{"formula": "HfSiC2", "sg": "P3m1", "xc": "HSE06@PBE", "calculated max. energy gap near EF [eV]": 1.377, "calculated energy gap between occupied and unoccupied states [eV]": 1.377}
{"formula": "L10 PdAu", "sg": "P4/mmm", "xc": "r2SCAN", "volume per atom [Å³ per atom]": 16}
{"formula": "MgCdSSe", "sg": "R3m", "case": "substitutional Br impurity at the Se site (BrSe), 14.3% Br", "xc": "PBEsol", "lattice parameter a [Å]": 4.195, "length of lattice vector c [Å]": 20.34, "average bond length at the dopant site (4 nearest neighbors) [Å]": 2.804, "relative change in volume per atom [%]": 2.277}
{"formula": "AlGa3O6", "sg": "Cm", "xc": "PBEsol", "volume per atom [Å³ per atom]": 10}
{"formula": "In3Al2GaP3As3", "sg": "P31m", "xc": "PBE", "effective mass of electrons [m_e]": 0.06}
{"formula": "hafnium titanate (HfTiO4)", "sg": "P2_1/c", "case": "(001) face, 10.4 Å film", "xc": "WC", "electron affinity (EA) [eV]": 4.1}
{"formula": "Sn2Si3C4Ge", "sg": "Cm", "case": "neutral Ge-on-Si antisite defect (GeSi) (site 2 of 3), 30-atom cell", "xc": "PBE", "mean radial displacement of the defect's first coordination shell (positive outward) [Å]": 0.097, "maximum displacement of a host atom from its unrelaxed position [Å]": 0.282}
{"formula": "Zr2CN", "sg": "P-3m1", "case": "B substituting for C (site 2 of 2), 1 in 9", "xc": "LDA", "remark": "doubtful: it includes the strain energy of another functional's geometry", "substitution energy [eV]": 1.1}
{"formula": "Zn6Te5Se", "sg": "P-4m2", "xc": "LDA", "volume per atom [Å³ per atom]": 26}
{"formula": "SbNbSe4", "sg": "P2/m", "xc": "LDA", "density of electronic states g(E) within roughly 0.2 eV on either side of the Fermi level [states/eV per atom]": 0.215}
{"formula": "Hf3SeS5", "case": "2D form", "xc": "r2SCAN", "electron affinity (EA) [eV]": 5.7}
{"formula": "GeBiSb3Se7", "sg": "P3m1", "case": "neutral Se-on-Sb antisite (site 3 of 3), 36-atom cell", "xc": "LDA", "calculated energy gap between occupied and unoccupied states [eV]": 0.000}
{"formula": "Ta3Nb3CN2", "sg": "P3", "xc": "PET-MAD-S 1.6 (machine-learned potential)", "bulk elastic modulus [GPa]": 227}
{"formula": "PbSnTe2", "case": "(110) slab, about 10 Å thick ({100} on the underlying cubic axes), with Ge for the outermost Sn", "xc": "HSE06@PBE", "IP [eV]": 4.6}
{"formula": "SnGeSi", "sg": "C2/m", "case": "(001) face, 16.0 Å film, hydrogen-capped", "xc": "r²SCAN+D3(BJ)", "electron affinity (EA) [eV]": 3.9}
{"formula": "Bi2O2ClBr", "sg": "P21/m", "case": "sheet, 2 layers", "xc": "PBE+D3(BJ)", "calculated band gap Eg [eV]": 2.4}